1. orthorhombic SrVO<sub>3</sub> (Cmcm): r2SCAN+U nearest neighbours (V–O) 1.67 Å, nearest neighbours (Sr–O) 2.42 Å
2. rhombohedral YRhIr<sub>2</sub>Ga<sub>4</sub> (R-3m): r²SCAN elastic constant (C11) 276 GPa, elastic constant (C12) 128 GPa, elastic constant (C13) 88.1 GPa, elastic constant (C33) 166 GPa, elastic constant (C44) 68.5 GPa, elastic constant (C14) -32.9 GPa